Simulation summary

According to RPBE, the Si_2O≡Si• center near the interface in model 2 of HfO2/SiO2 on Si(001) (0.5 Å into the Si from interface 1, the upper (001) face of Si against SiO2, total charge 0, reaction: Si• + H2O → Si-OH + H) (remark: one path at one site in one model; the released atom ends up bonded, not free; not checked against measurements) has an initial-state energy, E_IS, with the lone neutral dangling bond and H2O in the gas phase as the energy zero of 0.05 eV, a transition-state energy, E_TS, with the bare neutral dangling bond and H2O in the gas phase as the energy zero of 0.47 eV and a ΔE_FS vs. DB⁰ + H2O(g) of -1.35 eV.